First-principles data

When orthorhombic Pd2Al (Pnma, no. 62) is calculated with LDA, the electronic DOS in a window of about ±0.4 eV centered on the Fermi energy is 0.356 states/eV per atom.